Calculated properties

Compound  System  Functional  Remark  Back-bond strength as mean ICOHP before modification, Ir–Ir bonds that stay intact at surface Ir bonding to 1 added I [eV]  Mean ICOHP of the intact Ir–Ir back bonds after modification, for surface Ir bonded to 1 added I [eV]
bare Ir(100) following iodine adsorption, 0.9 × 10¹⁴ cm⁻² I added  1.18 nm² cell  r2SCAN+rVV10  from a provisional projection  -1.62  -1.52